Calculated properties

Task: estimate the r2SCAN+rVV10 result for an m-ZrO₂ (1̄11) slab in vacuum (P21/c, 8 cation layers) (4 O replaced by 2 F apiece on each surface per 44 Å² cell) (remark: the same calculation in HSE06 missed its lab check; the k-mesh can miss a band edge).
Answer: ionisation energy (from the bulk band edge, mean of both faces) 9.53 eV